Simulation summary

compound, symmetry, theory, result
Pa2MoSi2, "P4/mbm, #127", DFT (r2SCAN), "lightness in the CIE L*a*b* color space 79; CIELAB a* (+ red, − green) 1; b* coordinate in CIELAB colour space 1; colour coordinate C* (CIELAB) 1"
KLiHg2Br6, "R-3, #148", r2SCAN+rVV10 shifted to the HSE06 gap, no(589 nm) 2.10; refractive index n in the crystallographic c direction at λ = 589 nm 1.75
Sr2ZnPN, P21/m, DFT (r2SCAN), principal component of the electric field gradient at the zinc site 15.5 ×10²¹ V/m²; asymmetry parameter of the electric field gradient at Zn 0.54; absolute value of the nuclear quadrupole coupling constant of zinc 45.8 MHz; position of the highest-frequency peak in the zinc NQR spectrum 13.1 MHz; principal component of the electric field gradient at the phosphorus site 1.33 ×10²¹ V/m²; asymmetry parameter of the electric field gradient at P 0.74
MgMn4O8, "R-3m, #166", r2SCAN+U, electron density-of-states effective mass 2.8 m₀; Nc at 300 K 1.2e+20 cm⁻³; energy separation to the next conduction band of the same spin 0.01 eV; energy distance to the bottom of the conduction band of opposite spin 0.52 eV; valence-band hole effective mass 2.7 m₀; valence band DOS mass 4.7 m₀